Computed values

Q: What does r2SCAN+rVV10 give for V3Ga (vanadium-gallium) in Cmmm, orthorhombic?
A: The density of states within about 0.2 eV of the Fermi level is 1.013 states/eV per atom and the mean Fermi velocity is 2.988 10⁵ m/s.

Task: estimate the GGA-PBEsol result for a film, in (0001) orientation, of Ti (titanium) (about 9 Å thick, with Ag for the outermost Ti).
Answer: density of states within about 0.2 eV of the Fermi level 1.068 states/eV per atom